When F incorporated on the O sublattice in CuO [P4_2/mmc] (dopant: F, 5%) is calculated with DFT-r2SCAN, the a is 2.901 Å, the c-axis length is 5.146 Å, the avg. dopant–NN distance (4 neighbors) is 2.062 Å and the volumetric strain based on volume per atom is 0.879 %. When Li incorporated on the Cu sublattice in chalcopyrite CuGaTe2 (1-in-8 replacement) is calculated with DFT-r2SCAN, the a is 6.059 Å, the c-axis length is 12.02 Å, the avg. dopant–NN distance (4 neighbors) is 2.668 Å and the volumetric strain based on volume per atom is 0.919 %. When Si incorporated on the Al sublattice in CsAlSe2 [Ama2] (1-in-8 replacement) is calculated with DFT-r2SCAN, the a is 6.159 Å, the b-axis lattice constant is 13.22 Å, the c-axis length is 7.622 Å, the avg. dopant–NN distance (4 neighbors) is 2.450 Å and the volumetric strain based on volume per atom is -0.047 %. We ran DFT-r2SCAN on K incorporated on the Na sublattice in Na2AgP [Cmcm] (1-in-16 replacement) and found that its a is 8.714 Å, its b-axis lattice constant is 7.198 Å, its c-axis length is 5.594 Å, its avg. dopant–NN distance (15 neighbors) is 3.405 Å and its volumetric strain based on volume per atom is 2.200 %. We ran DFT-r2SCAN on Sc3SnCN [P-3m1] and found that its a is 3.298 Å and its c-axis length is 20.18 Å. When ZrTiPt2Si2 [Pmc21] is calculated with DFT-r2SCAN, the a is 3.853 Å, the b-axis lattice constant is 7.454 Å, the c-axis length is 6.510 Å, the ρ is 10.40 g/cc, the average nearest-neighbor distance is 2.512 Å and the smallest interatomic separation is 2.380 Å. We ran DFT-PBEsol on SnGe5Se3Te3 [Cm] and found that its a is 13.81 Å, its b-axis lattice constant is 4.082 Å, its c-axis length is 11.68 Å, its ρ is 6.178 g/cc, its average nearest-neighbor distance is 2.759 Å and its lattice parameter β (conventional cell) is 115.9 °. We ran DFT-r2SCAN on In3Ga5Sb8 [P3m1] and found that its a is 4.434 Å and its c-axis length is 29.36 Å. When Ag2Sn [P-62m] is calculated with DFT-r2SCAN, the a is 8.161 Å and the c-axis length is 3.114 Å. When Te incorporated on the Se sublattice in Hf4AlC2Se [P-6m2] (1-in-4 replacement) is calculated with DFT-r2SCAN, the a is 3.361 Å, the c-axis length is 13.45 Å, the avg. dopant–NN distance (6 neighbors) is 2.818 Å and the volumetric strain based on volume per atom is 1.425 %. We ran DFT-HSE06 on Sr substituting for K (3-fold site) in K7NbAs4 [Pmn21] (1 in 14) and found that its a is 10.53 Å, its b-axis lattice constant is 9.324 Å, its c-axis length is 8.277 Å, its avg. dopant–NN distance (3 neighbors) is 3.076 Å and its volumetric strain based on volume per atom is 2.530 %. We ran DFT-PBEsol on Ti incorporated on the vanadium sublattice in CaVO2 [C2/m] (1-in-8 replacement) and found that its a is 5.420 Å, its b-axis lattice constant is 3.204 Å, its c-axis length is 5.407 Å, its avg. dopant–NN distance (6 neighbors) is 2.145 Å and its volumetric strain based on volume per atom is 0.130 %. When SrPdZnGe2 [I-4m2] is calculated with DFT-r2SCAN, the a is 4.315 Å and the c-axis length is 10.61 Å. We ran DFT-r2SCAN on Ge incorporated on the C sublattice in Ti2C [I4_1/amd] (1-in-8 replacement) and found that its a is 6.181 Å, its c-axis length is 8.852 Å, its avg. dopant–NN distance (6 neighbors) is 2.405 Å and its volumetric strain based on volume per atom is 5.542 %. When MoPAs [C2/m] is calculated with DFT-r2SCAN, the a is 8.801 Å, the b-axis lattice constant is 3.258 Å and the c-axis length is 7.608 Å. We ran DFT-r2SCAN on Ru incorporated on the Rh sublattice (site 1 of 4) in Mg2Rh9Zn [P4/mmm] (1-in-36 replacement) and found that its a is 3.829 Å, its c-axis length is 11.47 Å, its avg. dopant–NN distance (12 neighbors) is 2.679 Å and its volumetric strain based on volume per atom is 0.020 %. When Sr2RhPd3In4 [C222] is calculated with DFT-r2SCAN, the a is 6.477 Å, the b-axis lattice constant is 6.501 Å and the c-axis length is 10.97 Å. We ran DFT-r2SCAN on Mn2Fe3Ni7 [F222] and found that its a is 4.974 Å, its b-axis lattice constant is 7.351 Å and its c-axis length is 15.00 Å. When Ge substituting for P (site 1 of 3) in AlB4P3As2 [R3m] (1 in 12) is calculated with DFT-r2SCAN, the a is 3.392 Å, the c-axis length is 42.65 Å, the avg. dopant–NN distance (4 neighbors) is 2.098 Å and the volumetric strain based on volume per atom is 0.344 %. When Cr substituting for V in TaVGe [P-62m] (1 in 9) is calculated with DFT-r2SCAN, the a is 6.767 Å, the c-axis length is 3.477 Å, the avg. dopant–NN distance (12 neighbors) is 2.809 Å and the volumetric strain based on volume per atom is -0.199 %. When AuIn [P63/mmc] is calculated with DFT-r2SCAN, the a is 4.267 Å, the c-axis length is 5.663 Å, the ρ is 11.59 g/cc, the average nearest-neighbor distance is 2.837 Å and the average distance from In to its 6 nearest neighbors is 2.842 Å. When C incorporated on the P sublattice in Ga4PAs2Sb [Amm2] (1-in-4 replacement) is calculated with DFT-r2SCAN, the a is 3.967 Å, the b-axis lattice constant is 8.082 Å, the c-axis length is 11.40 Å, the avg. dopant–NN distance (4 neighbors) is 2.060 Å and the volumetric strain based on volume per atom is -3.109 %. We ran DFT-r2SCAN on La2Rh3ZnSi4 [P-4m2] and found that its a is 4.228 Å and its c-axis length is 9.980 Å. We ran DFT-PBEsol on Ga14SiAl5B5As25 [Cm] and found that its a is 12.81 Å, its b-axis lattice constant is 19.38 Å and its c-axis length is 9.489 Å.